Computed values

Crystal  Space group  Method  Remark  Result
MgPt2Ti  P4/mmm  r2SCAN meta-GGA  -  mean Bader basin volume (Mg) 5.2 Å³; mean Bader basin volume (Ti) 9.4 Å³; mean Bader basin volume (Pt) 23.6 Å³
FeNiS4  P21/c  r2SCAN meta-GGA  -  slowest magnon speed 26 km/s
Br6CeCsTl  P-31c  r2SCAN+rVV10  -  electron density of states mass 34 m_e; effective density of conduction states at 300 K 5.1e+21 per cm³; distance to the next conduction band 0.00 eV; hole mass 16 m_e; hole density of states mass 18 m_e; effective density of valence states at 300 K 1.9e+21 per cm³
BeTe2Zn  Cm  r2SCAN+rVV10  -  shear modulus 31.7 GPa; Young's modulus 80.0 GPa; Poisson ratio 0.26; density 5.43 g/cm³; hydrostatic bulk modulus 55.9 GPa; universal anisotropy index 0.22
InGaAl2Br8  P-3m1  r2SCAN+rVV10  -  field gradient Vzz (In) -3.49 ×10²¹ V/m²; field gradient's asymmetry (In) 0.00; quadrupole coupling size (In) 65.1 MHz; highest NQR line (In) 10.8 MHz; field gradient Vzz (Ga) -0.82 ×10²¹ V/m²; field gradient's asymmetry (Ga) 0.00
H5LaNaRh  P4/nmm  r2SCAN shifted to the HSE06 gap  -  calculated onset above band gap 0.15 eV; onset of direct absorption at 10 per μm 1.04 eV; direct absorption at 589 nm 15 per μm; efficiency of an ideal solar cell 0.5 μm thick by direct absorption 19.9 %
LiO12P4Tb  C2/c  r2SCAN meta-GGA  4f levels left out  calculated band gap 6.92 eV
CuSi  Immm  r2SCAN meta-GGA  -  resistivity times mean free path along worst axis 13.1 ×10⁻¹⁶ Ω m²
Ca2In8Mg  P4/mmm  r2SCAN meta-GGA  -  nearest neighbours (Mg–In) 2.94 Å; nearest neighbours (In–In) 3.22 Å; nearest neighbours (Ca–In) 3.27 Å
Sb3Ti5  Pnma  r2SCAN meta-GGA  -  nearest neighbours (Ti–Sb) 2.73 Å
Ca3Cd2O5  C2/m  HSE06 hybrid DFT  -  calculated band gap 3.10 eV
KPb2Rb3Zn2  Pm  r2SCAN shifted to the HSE06 gap + spin-orbit coupling  -  calculated onset above band gap 0.32 eV; onset of direct absorption at 10 per μm 1.28 eV; direct absorption at 589 nm 64 per μm; efficiency of an ideal solar cell 0.5 μm thick by direct absorption 11.4 %
AuLa3Pd2  R-3c  r2SCAN meta-GGA  -  field gradient Vzz (La) -4.49 ×10²¹ V/m²; field gradient's asymmetry (La) 0.87; quadrupole coupling size (La) 22.4 MHz; highest NQR line (La) 4.41 MHz; field gradient Vzz (Pd) -8.21 ×10²¹ V/m²; field gradient's asymmetry (Pd) 0.00
BrGeI3  Pmn21  r2SCAN+rVV10  -  nearest neighbours (Ge–Br) 2.31 Å; nearest neighbours (Ge–I) 2.50 Å
NbV3O10  P-4m2  r2SCAN+rVV10  -  hole mass (in the ab plane) 2.2 m_e; hole mass (along c) 3.2 m_e
Al19Ni5U3  Cmcm  r2SCAN meta-GGA  -  volume 16.1 Å³/atom
Al6Ga3Zn2  R-3m  r2SCAN meta-GGA  -  interband ε2 (0.5 eV) 200; interband ε2 (0.75 eV) 110; interband ε2 (1 eV) 61; interband ε2 (1.25 eV) 56; interband ε2 (1.5 eV) 45; interband ε2 (2 eV) 19
AlMnS5Sr2  P1  r2SCAN meta-GGA  -  electron mass (at 6° from b) 1.0 m_e; electron mass (at 9° from c) 7.0 m_e
As2HfTi  P-6m2  r2SCAN meta-GGA  -  width of hyperbolic range 0.00 eV; mean interband ε2 from 800 to 2500 nm 38
In2Pt2RhZnZr3  Amm2  r2SCAN meta-GGA  -  interband ε2 (0.5 eV) 61; interband ε2 (0.75 eV) 35; interband ε2 (1 eV) 23; interband ε2 (1.25 eV) 13; interband ε2 (1.5 eV) 19; interband ε2 (2 eV) 25
LiPuSe4U  Imma  r2SCAN+rVV10  -  states at the Fermi level per eV per atom of its element (U 6d) 0.028; states at the Fermi level per eV per atom of its element (U 5f) 0.65; states at the Fermi level per eV per atom of its element (Pu 6d) 0.084; states at the Fermi level per eV per atom of its element (Pu 5f) 0.13; states at the Fermi level per eV per atom of its element (Se 4p) 0.021
Pt2SbSn  P-6m2  r2SCAN meta-GGA  -  formation energy -0.53 eV/atom
Ag2InO4Y  P-3m1  r2SCAN meta-GGA  -  bulk over shear modulus 3.97; longitudinal sound speed 4.99 km/s; transverse sound speed 2.17 km/s; mean sound speed 2.45 km/s; Debye temperature 291 K; minimum lattice thermal conductivity 0.83 W/(m K)
CsSbTeO6  P312  r2SCAN + spin-orbit coupling  -  r2SCAN gap with the coupling 3.46 eV